Computed values

amorphous In-Ga oxide (In:Ga = 1:5), 13 O atoms (those within 4 Å of the defect) at interstitial H (charge -1; as H on metal; nearest metals Ga at 1.6 Å, Ga at 1.9 Å, Ga at 2.6 Å, Ga at 2.9 Å and Ga at 3.0 Å) by DFT-r2SCAN (remark: not checked against measurements; a learned potential made the glass; usually not the lowest form at this charge; without the cell's charged background, about 0.2 eV higher per unit of positive charge) -> mean initial-state chemical shift in O 1s binding energy with respect to the same sites in the defect-free host -0.21 eV
α-cristobalite SiO<sub>2</sub>(101) surface with 4.9 single silanol groups per nm², C atom (in C12H29O4Zr; bonded to H, O and 2 C; C-O 1.46 Å, C-C 1.51 Å) of reacted Zr(OiPr)4 (turned into C12H29O4Zr (with H from the slab, on O)), coverage 0.61 per nm² by r2SCAN on r2SCAN+rVV10 geometries (remark: other products may be lower) -> Bader effective charge of carbon in the ground state 0.46 e, QTAIM charge of C in the presence of the core hole, including the hole's charge -0.58 e, adsorbate's uptake of Bader electrons in response to core ionisation (overstates the charge transfer) 0.07
wurtzite-type Al<sub>0.67</sub>Sc<sub>0.33</sub>N with yttrium substituted on 16.7% of the cation sites, (0001) film at -2% biaxial strain, one quasi-random Al24Sc16Y8N48 cell, lowest unconstrained path found for polarization reversal in 48 formula units by r2SCAN+rVV10 -> V/N<sub>cation</sub> at the transition state 25.06 Å^3, (c/a)_TS 1.559, calculated VBM–CBM gap (at the transition state) 3.02 eV
In-Ga-Zn oxide (amorphous, 1:4:1 metal atomic ratio), O atom (bonded to 1 In and 2 Ga; 2.49 Å from the defect) at interstitial H (charge +1; as a hydroxyl; nearest metals Ga at 2.3 Å, Zn at 2.3 Å, Ga at 2.4 Å, Ga at 2.5 Å and In at 2.8 Å) by DFT-r2SCAN (remark: not checked against measurements; a learned potential made the glass; without the cell's charged background, about 0.2 eV higher per unit of positive charge; with the core hole its sign may differ) -> O 1s binding energy shift in the initial-state approximation, relative to the O mean in the pristine film -0.07 eV, initial-state contribution to the O 1s binding energy shift, referenced to the same atom with no defect present 0.24 eV
AlN, zinc on the aluminum site, charge 0, spin 1/2, about C3v symmetry, nucleus: N with 3 Al at 1.90 Å and 1 Zn at 2.23 Å, with the most spin by DFT-HSE06 -> ¹⁴N isotropic hyperfine coupling constant 18.4 MHz, axial part b of the ¹⁴N hyperfine interaction (A∥ = a<sub>iso</sub> + 2b) 29.7 MHz, ¹⁴N quadrupole coupling constant e²qQ/h 5.37 MHz, nuclear quadrupole coupling asymmetry η 0.00, net spin within the atom's Voronoi cell 0.621 electrons, spin-up minus spin-down s occupation in the atom's PAW sphere 0.015 electrons
a free-standing (101) film of 6 cation layers cut from anatase (I41/amd) TiO2, 2×1 cell, bare, doped with 1 La for Ti and 1 interstitial H per 39 Å² cell, dopants in the outermost cation layer by one-shot HSE06 on r2SCAN+rVV10 orbitals and geometries (remark: the same calculation in r2SCAN+rVV10 missed its lab check) -> energy change on moving La from the middle of the film to the given site (negative if favorable) -1.422 eV per La
wurtzite GaN (P63mc), interstitial Mo, charge +1, spin 1/2, about C3v symmetry, nucleus: Ga with 4 N at 1.82 to 2.20 Å and 1 Mo at 2.30 Å, 2.3 Å from the atom with the most spin, mean of 3 alike by r2SCAN on HSE06 geometries (remark: the isotropic part lacks core polarization; in a test radical the isotropic part was over 25% off the all-electron value) -> ⁶⁹Ga isotropic hyperfine coupling -84.9 MHz, b(⁶⁹Ga) (axial hf term, A∥ = a + 2b) 1.72 MHz
CH<sub>3</sub>OH(ad) → CH<sub>2</sub>OH(ad) + H(ad) on EtCp/Ru(10-15) (EtCp precoverage 1.8 × 10¹⁴ cm⁻²), 1.69 nm² cell by RPBE//rev-vdW-DF2 (remark: any barrier to entering the layer is left out) -> transition-state energy relative to the gas-phase reactant 0.75 eV